Computed values

* LaAuGa2Al4 [P4/mmm], Hg substituting for Au, 25% Hg: r2SCAN meta-GGA density of electronic states g(E) within roughly 0.4 eV on either side of the Fermi level 0.248 states/eV per atom
* Au2Cu2Sn3Bi [P3m1], neutral Cu on the Au site (next to 3 Bi, 2 Cu and 3 Sn), 32 atoms/cell: GGA-PBEsol density of electronic states g(E) within roughly 0.4 eV on either side of the Fermi level 0.412 states/eV per atom
* ordered Hf0.25Zr0.25Ti0.5N [P4/mmm]: r2SCAN+SOC density of electronic states g(E) within roughly 0.4 eV on either side of the Fermi level 0.431 states/eV per atom
* V3Mo5 [P4/mmm], Ti on the vanadium site (site 1 of 2), substitution level 1/12: HSE06 hybrid DFT density of electronic states g(E) within roughly 0.4 eV on either side of the Fermi level 0.511 states/eV per atom
* ScHfPtPd [F-43m], neutral Sc on the Hf site, 32 atoms/cell: AM05 density of electronic states g(E) within roughly 0.4 eV on either side of the Fermi level 0.817 states/eV per atom
* Ta2MoAlN2 [P2_1/m], neutral N vacancy (next to 1 Mo and 5 Ta), 24 atoms/cell: HSE06 hybrid DFT density of electronic states g(E) within roughly 0.4 eV on either side of the Fermi level 0.255 states/eV per atom
* Sr4YTe5 [I4/m], neutral Y-on-Te antisite (next to 4 Sr and 2 Y), 30-atom cell: r2SCAN meta-GGA density of electronic states g(E) within roughly 0.4 eV on either side of the Fermi level 0.543 states/eV per atom
* TaNb2VN4 [P-6m2]: WC (remark: doubtful: the average over energy may be far from the value at the Fermi level itself, and can even change the other way) density of electronic states g(E) within roughly 0.4 eV on either side of the Fermi level 0.181 states/eV per atom
* CuAu3Li16 [I4/m]: HSEsol+SOC density of electronic states g(E) within roughly 0.4 eV on either side of the Fermi level 0.302 states/eV per atom
* Li8NbO6 [R-3], S substituting for O, 4.17% S: GGA-PBEsol (remark: doubtful: a missing or small moment may come from starting with too little spin, or none) density of electronic states g(E) within roughly 0.4 eV on either side of the Fermi level 0.393 states/eV per atom
* ZrTi2N3 [P-3m1]: r2SCAN meta-GGA density of electronic states g(E) within roughly 0.4 eV on either side of the Fermi level 0.383 states/eV per atom
* Y2Pt2Bi [P4/mbm], neutral Y on the Pt site, 30 atoms/cell: SOGGA (remark: doubtful) density of electronic states g(E) within roughly 0.4 eV on either side of the Fermi level 0.491 states/eV per atom